Computed values

RPBE predicts that diffusion of the pair of substitutional As and a vacancy on Si sites along the (110) twin boundary in MnP-type NiSi (remark: not checked against measurements) has a segregation energy relative to the same defect in bulk NiSi (negative = favourable) of -0.69 eV.